Computed values

Task: estimate the PBE0 result for triclinic Ti3Zn2O8 (P-1, no. 2).
Answer: ΔHf -2.67 eV per atom

Task: estimate the HSE06 hybrid DFT result for tetragonal BeLa2B2O7 (P-42_1m, no. 113).
Answer: ΔHf -3.08 eV per atom